DFT results

Compound  Case  Theory  Remark  Principal HFCC A(⁷³Ge), smallest in magnitude [MHz]  ⁷³Ge principal hyperfine coupling constant of intermediate magnitude [MHz]  Germanium-73 hyperfine interaction along the principal axis of strongest coupling [MHz]
alpha-quartz germania  complex formed by F at the O position and F at the O position, charge +1, spin 1/2, about C1 symmetry, nucleus: Ge with 3 O at 1.73 to 2.08 Å, part of the defect and with the most spin  HSE06  this charge is never the stable one; the isotropic part lacks core polarization  -977  -978  -1029